First-principles data

Ga_N in alpha-GaN (charge +4) was studied in r²SCAN, where its mean Bader charge on 3 Ga atoms at 3.3 Å from the defect centre equals 1.61 e, its mean Bader charge on 3 N atoms at 3.7 Å from the defect centre equals -1.58 e and its Bader effective charge of an individual N atom at a distance of 3.9 Å from the defect center equals -1.60 e.
Within r²SCAN, the Al_Ga-Vac_Zn complex in monoclinic ZnGaInO4 (P2/m, #10) (Ga and Zn ordered in rows, charge -2, atom: Ga with 5 O at 1.87 to 2.02 Å, 3.1 Å from the defect) is found to have a ground-state Bader charge of Ga of 1.93 e and a shift in the QTAIM atomic charge of Ga from its value in the defect-free crystal of 0.00 e.